Calculations on the (100) surface plane of BeCd3Te4 in I-42m, tetragonal (12.5 Å thick film) with r2SCAN meta-GGA yield a calculated band gap Eg of 1.09 eV.
With HSE06 hybrid DFT, we obtain for neutral Ga on the Sb site in Zr5Ga2Sb in Fmmm, orthorhombic (relative to the pure elements, supercell of 32 atoms) (remark: doubtful: it includes the strain energy of another functional's geometry) a formation energy of 1.40 eV.
Calculations on a Sr-for-Zr substitution (8-fold site) in Zr3GeO8 in I-42m, tetragonal (1/6 substitution) with DFT-LDA yield a total spin moment per cell of 1.998 μB and a largest local magnetic moment (spin contribution) of 0.241 μB.
With HSE06 hybrid DFT, we obtain for ZnCdHg4Se2Te4 in C2, monoclinic an average bond length from Cd to its 4 closest atoms of 2.865 Å and an average bond length from Zn to its 4 closest atoms of 2.698 Å.
With DFT (PBEsol), we obtain for Cd3In2O6 in R3m, rhombohedral a Voigt–Reuss–Hill shear modulus of 24.83 GPa, a Hill Young's modulus EH of 69.90 GPa, an elastic stiffness coefficient c11 of 166.7 GPa, an elastic stiffness coefficient c12 of 125.1 GPa and an elastic stiffness coefficient c13 of 92.88 GPa.
Calculations on CaSnSeS in I-4m2, tetragonal with r2SCAN meta-GGA yield an enthalpy of mixing ΔH_mix from the P4/mmm end members CaSnS2 and CaSnSe2 of 9.125 meV/atom.
Calculations on a two-dimensional (2D) nanosheet of SnGeIn4Te8 in C2/m, monoclinic (layer count 2) with r2SCAN meta-GGA yield an ionisation energy of 5.15 eV.
Calculations on the (11-20) surface of In3PSb2 in P-3m1 (6.0 Å film) with HSE06 hybrid DFT yield a vacuum work function of 4.19 eV.